Calculated properties

- NbAu$_{3}$ (P4/mmm): PET-OMat-S (machine-learned potential) compression modulus 148 GPa
- AlGaP$_{2}$ (P$\bar{4}$m2), m/n superlattice, m = 1, n = 1: OFR2 volume 20.2 Å³ per atom